At the DFT (PBEsol) level, the (100) surface of BeAg2SnS4 (I-4) (8.4 Å film) shows a CBM depth below vacuum of 3.97 eV.
According to rev-vdW-DF2, a two-dimensional (2D) nanosheet of As5P (#39) (2 ML) (remark: doubtful) has a CBM depth below vacuum of 4.23 eV.